Simulation summary

sapphire (Al2O3), complex of Zn substituting for Al and H at an interstitial site, lowest-energy structure taken separately for each charge / r²SCAN (remark: not checked against measurements) / relaxation volume ΔV_rel of the +2 charge state, Fermi energy at the valence band edge 10.6 Å3 / relaxation volume in charge state +2 with the Fermi level at the conduction band minimum 26.5 Å3
m-HfO2, complex of F substituting for O and Zr substituting for Hf, lowest-energy structure taken separately for each charge / DD-r2SCAN (remark: not checked against measurements) / relaxation volume in charge state 0 3.8 Å3